crystal, symmetry, system, theory, result
Tl2O, -, sheet, DFT-r2SCAN, lattice constant a 3.530 Å; height between the outermost atoms 3.030 Å
Zr₂CN, "Pmmm, No. 47", "neutral zirconium-site vacancy (V_Zr) (next to 2 C and 4 N), biaxial ε∥ = +3% in (100) ({110} in cubic indices), 32 atoms/cell, μi from the pure elements", PET-OMAD-S (machine-learned potential), defect formation energy 5.51 eV
Mo4S5SeTe2, Cm, -, MACE-MPA-0+D3(BJ) (machine-learned potential), lowest optical phonon at the zone centre (negative if imaginary) 62.95 cm⁻¹
Sn6C5Ge, P3m1, -, r2SCAN+rVV10, lattice constant a 3.650 Å; lattice constant c 18.36 Å